Calculations on cubic ordered Zr0.75Ti0.25Se2 in P-43m, No. 215 with HSE06 hybrid DFT yield a density of 5.708 g/cm³, a mean distance to the nearest neighbour of 2.600 Å, a lattice constant a of 6.521 Å and a mean distance from the Se site to its first shell of neighbours of 2.639 Å.
Calculations on tetragonal K2PbTa2O7 in I4/mmm, No. 139 with HSE06 hybrid DFT yield a volume of 14.5 Å³ per atom.
Calculations on PtMn in P4/mmm with SCAN yield a magnetic moment of 0.00 μB per atom.
With GGA-PBEsol, we obtain for tetragonal PbHg4S5 in I4/mmm, No. 139 a density of states within about 0.2 eV of the Fermi level of 0.321 states/eV per atom.